Computed values

We ran r2SCAN on MgHg6Te7 (R3m) (under uniaxial strain of -0.8% in the [0001] direction) and found that its theoretical Eg is 0.00 eV.